Computed values

formula & case & functional & remark & ¹⁷O C_Q [MHz] \\
\hline
a-InGaZnO$_{4}$ at a low density of 4.75 g/cm³ & O atom (bonded to 2 In and 1 Ga; 3.42 Å from the defect) at an O vacancy holding one H (charge +1; as H on metal; the missing O was bonded to 1 In, 1 Ga and 1 Zn; nearest metals Zn at 1.8 Å, Ga at 2.2 Å, In at 2.2 Å, Ga at 3.2 Å and Zn at 3.7 Å) & LAK on r2SCAN geometries & such values missed their lab check; a learned potential made the glass & 4.90 \\